Formula, Symmetry, Case, Method, Computed energy gap [eV]
FrLi3S2, #164, "under biaxial strain of +2% in the (10-10) plane, other dimensions fixed", DD-PBE0, 5.0
Rb3AuI2, #71, -, PBEsol, 3.4
XeF2, I4/mmm, -, vdW-DF3-opt1, 2.4
MgBe2N2, #164, -, GW (G₀W₀@r²SCAN), 6.0